Simulation summary

Co5Cu2 (#156) / DFT-LDA (remark: doubtful: it includes the strain energy of another functional's geometry) / formation energy 0.07 eV/atom
NaF3 (#166) / TPSS (remark: doubtful: it includes the strain energy of another functional's geometry) / formation energy -1.39 eV/atom
Mg3SSe2 (#71) / BEEF-vdW (remark: doubtful: it includes the strain energy of another functional's geometry) / formation energy -1.33 eV/atom
CaPdPtGe2 (#129) / r²SCAN / formation energy -0.80 eV/atom
Cs2LiAlH6 (#225) / AM05 / formation energy -0.19 eV/atom
ordered Cs2CaCl2I1.5Br0.5 (#38) / HSE / formation energy -2.15 eV/atom
PtAuAg2 (#25) / vdW-DF-cx (remark: doubtful: it includes the strain energy of another functional's geometry) / formation energy 0.00 eV/atom
Fe3Pt2Pd (#10) / GGA-PBEsol / formation energy -0.15 eV/atom
KYSiS4 (#4) / GGA-PBEsol / formation energy -1.47 eV/atom
W2Pd3Pt3 (C222) / HSE (remark: doubtful: it includes the strain energy of another functional's geometry) / formation energy -0.20 eV/atom
Cr3Fe (#166) / HSE (remark: doubtful: it includes the strain energy of another functional's geometry) / formation energy 0.93 eV/atom
SrYSb (#139) / GGA-PBEsol / formation energy -0.86 eV/atom